First-principles data

monoclinic hafnium oxide, complex of a Cu interstitial and a Ba atom occupying a Hf lattice site, charge +1, spin 1, about C1 symmetry, nucleus: Hf with 7 O at 2.03 to 2.37 Å, 3.35 Å from the atom with the most spin by DD-PBE0 on HSE06 geometries (remark: hardly checked against measurements for such a metal; the isotropic part lacks core polarization) -> isotropic ¹⁷⁷Hf hyperfine coupling a -11.3 MHz, axial ¹⁷⁷Hf hyperfine coupling b (A∥ = a + 2b) 0.29 MHz